compound  space group  system  theory  remark  result
triclinic In2P2S2Te3Se3  #1  -  r2SCAN meta-GGA  doubtful  static dielectric constant κ 10.7
orthorhombic LaYCo2Ge2Si4  #38  -  HSE06 hybrid DFT  without LO-TO splitting  top zone-centre optical mode 409 1/cm
orthorhombic HfZr2MoN4  #47  -  r2SCAN meta-GGA  -  cell volume per atom 11.5 Å³/atom
monoclinic Sn3Ge2Pb7  #8  -  r2SCAN meta-GGA  without LO-TO splitting  top zone-centre optical mode 188 1/cm
tetragonal Mg2IrPtCu4  #139  -  vdW-DF-cx  -  cell volume per atom 13.4 Å³/atom
cubic Ba3ZnO  #221  -  SevenNet-0 (machine-learned potential)  -  softest optical mode frequency at q = 0 (negative if unstable) 27.98 1/cm
W2MoGeC4  P3m1  on the lattice of W2MoSiC4  PBEsol+DMFT  -  maximum long-time d-shell magnetic moment in the paramagnetic phase 0.190 μB; largest unscreened (instantaneous) d-shell local moment 1.751 μB; ratio of the quasiparticle effective mass to the band mass 1.059
orthorhombic AlPd2Ga  #63  at the lattice parameters of MgPd2Ga  GGA-PBEsol  -  near-Fermi-level density of states (DOS, window half-width ≈ 0.2 eV) 0.357 states/eV per atom